DFT results

## hydroxylated monoclinic HfO2(-111), with 2.3 terminal OH, 2.3 bridging OH and 2.3 H2O per nm², adsorbed product of the step O-H* + SiH2(NEt2)2 → O-SiH2(NEt2)* + HNEt2, coverage 0.76 per nm²
r2SCAN on r2SCAN+rVV10 geometries results
remark: the product may have lower forms
change in vacuum level on adsorption (after minus before): -0.32 eV

## amorphous GeS2, reaction S-S + H2O → S-OH + H-S of one molecule with one S-S bond, at one 2.02 Å bond picked as typical, with the attacked S bonded to 1 S and 1 Ge, and the leaving S to 1 S and 1 Ge at an angle of 105° to the bond
r2SCAN on r2SCAN+rVV10 geometries results
remark: the same calculation in r2SCAN+rVV10 missed its lab check on reaction energies; a learned potential made the glass
energy change on reaction, starting from the free gas and the gas-free glass (negative when favoured): 0.83 eV

## fluorinated (110) surface of rutile SnO2 bearing 9.3 F atoms per nm², reaction Sn* + 4 F* + 3 HI(g) → Sn vacancy + SnFI3(g) + 3 HF(g) at a top Sn atom (originally bonded to 5 O and 1 F), 1.29 nm^2 surface supercell
r2SCAN+rVV10 results
remark: this method missed its lab check on which materials etch; sensitive to the slab's thickness
ΔE_overall per atom removed: 3.99 eV

## MgSe4Zn3 (space group P-43m), point defect Bi_Mg, atomically ordered alloy
DD-RSH-CAM results
remark: this charge state isn't settled
shortest Bi–Se separation, defect charge +2: 2.71 Å
off-centre displacement of the Bi atom at charge +2: 0.01 Å

## near-interface indium vacancy at the Al2O3/In0.5Ga0.5As(001) interface with cation termination, 3.3 Å into the In0.5Ga0.5As from interface 2, the lower cation-terminated (001) face of In0.5Ga0.5As against Al2O3, at a site bonded to 4 As
hybrid DFT (HSE06) results
remark: one site in one model; the defect moves or rebonds away from this site; not converged with the cell's size; this method missed its lab check
defect effective U parameter centered on charge state +2: -1.28 eV

## HZO (space group Pc), (Al_Zr + W_Hf) complex, polar orthorhombic phase, Hf and Zr in alternate (001) planes, charge -3, spin 1, about C1 symmetry, nucleus: O with 1 Hf at 2.03 Å, 1 Zr at 2.08 Å and 1 W at 2.10 Å, 2.1 Å from the atom with the most spin
PBEsol on HSE06 geometries results
remark: the sign means little, as η is near 1
eQV_zz/h at the ¹⁷O nucleus: -2.41 MHz

## otherwise clean GaN(10-10) slab with a single Si atom in the nearest like top site that has no bond to the site, reaction NH3(g) + CH3* → NH2* + CH4(g) (exchange with a surface group; the molecule's H atom bonds to the surface group's C atom, and the rest of the molecule stays on the surface) at a surface Ga atom, H adsorbed on a neighbouring N atom, 1.32 nm² slab cell
HSE06-D3(BJ)//r2SCAN+rVV10 results
remark: not checked against measurements
ΔE_ads before reaction (negative if bound): -1.96 eV
energy change on going from the separated reactants to the separated products: -0.98 eV
energy of reaction from isolated reactants to adsorbed products, before any product desorbs: -1.31 eV
energy needed to release the adsorbed product into the gas phase: 0.33 eV

## gas-phase protolysis Rh(CH2CHCHCH2)Cp + CH3C(O)OH → Rh(CH2CHCHCH2)(CH3C(O)O) + CpH
transition-state theory with Eckart tunneling on r2SCAN-D4//ωB97X-D3(BJ) results
remark: the same calculation in ωB97M-V missed its lab check on rates
log₁₀ of the second-order rate constant (cm³ molecule⁻¹ s⁻¹) in the infinite-pressure limit at 100 °C: -27.7
log₁₀ of the second-order rate constant (cm³ molecule⁻¹ s⁻¹) in the infinite-pressure limit at 200 °C: -25.0
log₁₀ of the second-order rate constant (cm³ molecule⁻¹ s⁻¹) in the infinite-pressure limit at 300 °C: -23.3
log₁₀ of the second-order rate constant (cm³ molecule⁻¹ s⁻¹) in the infinite-pressure limit at 400 °C: -22.0